When an added P atom (bonded to 1 O at 1.63 Å and 2 Si at 2.31 Å; 0.4 Å into the Si from the Si/SiO2 interface at the channel's lower face) at a Si dangling bond (backed by two Si and one O) with P in place of the Si (charge 0; 0.4 Å into the Si from the Si/SiO2 interface at the channel's lower face) in a stack of HfO2/SiO2 (IL)/Si(001) is calculated with r2SCAN ΔSCF on HSE06 geometries (remark: atoms' shifts narrowly missed their lab check; one small model of the interface), the Si-VBM-referenced P 2p3/2 binding energy Eb with single-line calibration to experiment is 129.79 eV.